Simulation summary

Task: estimate the r²SCAN on HSE06 geometries result for Mn on Ga's site next to a vacancy of N in wurtzite GaN [P63mc] (charge +1, spin 2, about Cs symmetry, nucleus: Ga with 4 N at 1.94 to 1.98 Å, 3.19 Å from the atom with the most spin, mean of 2 alike) (remark: the isotropic part lacks core polarization; in a test radical the isotropic part was over 25% off the all-electron value).
Answer: isotropic ⁶⁹Ga hyperfine coupling a 20.0 MHz and axial ⁶⁹Ga hyperfine coupling b (A∥ = a + 2b) 1.30 MHz